DFT results

Ga4Se3S2 (C2/m); HSE06 hybrid DFT; density of states within about 0.2 eV of the Fermi energy: 0.166 states/eV per atom
V-Ir-Cd compound V₂Ir₃Cd (P4/mmm); DFT (PBEsol); density of states within about 0.2 eV of the Fermi energy: 0.946 states/eV per atom
MgPt5P (P4/mmm); optB86b-vdW; density of states within about 0.2 eV of the Fermi energy: 0.433 states/eV per atom
niobium telluride Nb₅Te₄ (I4/m), +3% uniaxial strain along [001], other dimensions held; DFT (PBEsol); density of states within about 0.2 eV of the Fermi energy: 0.630 states/eV per atom; axial stress under uniaxial loading (tensile positive): 4.091 GPa